First-principles data

[r2SCAN] Rb₃ErP₂O₈ (P3̄m1): mean atoms-in-molecules (AIM) basin volume for Rb = 24.8 Å³, mean atoms-in-molecules (AIM) basin volume for Er = 12.6 Å³, mean atoms-in-molecules (AIM) basin volume for P = 2.7 Å³, mean atoms-in-molecules (AIM) basin volume for O = 16.5 Å³
[r²SCAN+rVV10] NiGeTe4 (P2/m): unscreened free-carrier plasma energy ħω_p = 3.82 eV, lowest bare plasma energy over all polarisations = 3.72 eV, lowest-energy plasmon = 17.82 eV, plasmonic figure of merit −ε′/ε″ at 633 nm = 0.33, solar-weighted absorptance of an optically thick sample = 42 %, T_vis of a 10 nm film = 31 %
[r2SCAN] Sc₇P₃ (P6₃mc): worst-axis resistivity scaling figure of merit ρ0 × λ = 87.2 ×10⁻¹⁶ Ω m², spin polarization of the current = -20 %
[r2SCAN] PrZnSbO (P4/nmm): Pr 5d orbital occupancy per atom = 1.4, praseodymium 5d band centre (filled states only, valence band top at zero) = -4.49 eV, Zn 3d orbital occupancy per atom = 10, zinc 3d band centre (filled states only, valence band top at zero) = -7.80 eV, Sb 5s orbital occupancy per atom = 1.7, antimony 5s band centre (filled states only, valence band top at zero) = -9.55 eV